Computed values

hexagonal ZrB2 (space group #191), Ca diffusion by exchange with a vacancy, Zr-site substitutional–vacancy pair, vacancy also on the Zr site
functional: DFT-r2SCAN
Bader atomic charge of calcium in the transition-state configuration: 1.14 e
magnetic moment of Ca at the transition state: 0 μB
transition-state relaxation volume: 5.0 Å3
shortest Ca-B interatomic distance at the saddle point: 2.53 Å
shortest Ca-Zr interatomic distance at the saddle point: 2.64 Å

one Ca adatom on free-standing monolayer 1T-PtSe2 with one Pt vacancy, binding site reached from above the sheet
functional: r2SCAN+rVV10
remark: the atom pulls one of the sheet's from its place
QTAIM charge of Ca: 1.46 e
atomic moment of calcium by Hirshfeld analysis: 0.00 μB
net spin moment: 0.0 μB
minimum Ca–Se separation: 2.78 Å